{"compound": "AgCu2PS4", "space_group": "#31", "system": "+0.8% biaxial strain in the (001) plane", "method": "PET-OMat-S (machine-learned potential)", "volume [Å³/atom]": 19.0}
{"compound": "La4PtIn3", "space_group": "#25", "method": "HSE06", "formation energy [eV/atom]": -0.73}
{"compound": "TaNb3Mo4", "space_group": "#47", "system": "+1.6% uniaxial strain along [010]", "method": "PBEsol", "density of states within about 0.2 eV of the Fermi level [states/eV per atom]": 0.605, "energy relative to the unstrained cell [meV/atom]": 3.205, "uniaxial stress, positive in tension [GPa]": 3.469}
{"compound": "ZrVRu2", "space_group": "#225", "method": "PBEsol", "elastic constant C44 [GPa]": 65.24, "Drude plasma energy (mean over directions) [eV]": 3.690, "resistivity times mean free path, ρλ (mean over directions) [10⁻¹⁶ Ω m²]": 11.15, "Poisson's ratio (Hill average)": 0.366, "longitudinal speed of sound in a polycrystal [km/s]": 5.746, "transverse speed of sound in a polycrystal [km/s]": 2.645}